First-principles data

Crystal	Case	Functional	Remark	Isotropic ¹⁷O hyperfine coupling a [MHz]	Axial ¹⁷O hyperfine coupling b (A∥ = a + 2b) [MHz]	Quadrupole coupling eQVzz/h of ¹⁷O [MHz]	Net spin on the atom (in its Voronoi cell) [electrons]
ferroelectric orthorhombic hafnium oxide	La<sub>Hf</sub>–Si<sub>Hf</sub>, charge 0, spin 1/2, about C1 symmetry, nucleus: O with 1 Si at 1.70 Å, 1 Hf at 2.23 Å and 1 La at 2.59 Å, 2.09 Å from the atom with the most spin	PBEsol on HSE06 geometries	a lower, rearranged state exists; the electron may be partly the host's own	-60.1	-50.0	5.97	0.312
corundum (alumina)	Ge<sub>Al</sub>–La<sub>Al</sub>, charge 0, spin 1/2, about C1 symmetry, nucleus: O with 3 Al at 1.82 to 1.97 Å and 1 Ge at 1.96 Å, 1.96 Å from the atom with the most spin	DD-PBE0 on HSE06 geometries	this charge is never the stable one	-117	-19.2	2.58	0.114